HSE06 on r2SCAN geometries predicts that a Zn atom (bonded to 4 O; 3.18 Å from the defect) at interstitial H (charge -1; as H on metal; nearest metals Ga at 1.5 Å, Ga at 2.5 Å, Ga at 2.6 Å, Zn at 3.2 Å and Ga at 3.4 Å) in low-density a-InGaZnO$_{4}$ (ρ = 5.53 g/cm³) (remark: such values missed their lab check; a learned potential made the glass; usually not the lowest form at this charge; includes a lasting rearrangement of the glass; the sign means little, as η is near 1) has a ⁶⁷Zn quadrupole coupling C_Q (eQV_zz/h) of -14.5 MHz.